Simulation summary

DFT (r2SCAN) predicts that an O atom (bonded to 2 In, 1 Ga and 1 Zn; to 1 In, 1 Ga and 1 Zn without the defect; 3.89 Å from the defect) at interstitial H (charge -1; as H on metal; nearest metals Ga at 1.6 Å, Zn at 1.9 Å, Zn at 3.1 Å, In at 3.2 Å and In at 3.3 Å) in amorphous In-Ga-Zn oxide (In:Ga:Zn = 2:1:3) (remark: not checked against measurements; a learned potential made the glass; usually not the lowest form at this charge; includes a lasting rearrangement of the glass; without the cell's charged background, about 0.2 eV higher per unit of positive charge; with the core hole its sign may differ) has an initial-state ΔBE(O 1s) vs. the O mean in the defect-free film of 0.21 eV and a ΔEB(O 1s, initial state) with respect to the same site in the defect-free cell of 0.20 eV. harmonic transition-state theory on rev-vdW-DF2 gives the reaction Ni(CH2CHCH2)(Cp)* → Ni(CH2CHCH)(Cp)* + H* on Ni-terminated δ-Ni2Si(100) (axes b < a < c) precovered with 7.6 H per nm² (simulation cell of 1.05 nm² in the surface plane) (remark: this method missed its lab check on clean surfaces' barriers; the barrier may be too high, as the path starts above the reactants' lowest state; the layer rearranges into a higher form than its reference, and a lower one may exist; may be too fast, as any rise to the separated fragments isn't counted) a log10 of the reactive uptake coefficient at 300 °C, excluding site blocking by the layer of 0.0.